DFT results

the aqueous cleavage of the Si-O bond of Si(C6H5)(OH)2-OSiH3 (a cluster model of a low-k film or a silane's monolayer) by HF2⁻, 3 further explicit waters, etchant at 1 mol/L, an alternative to the lowest path found, associative path
functional: ωB97M-V/SMD//B3LYP-D4
remark: this method missed its lab check
Gibbs energy barrier at 25 °C (largest rise from the reactants or any minimum reached first): 47.8 kJ/mol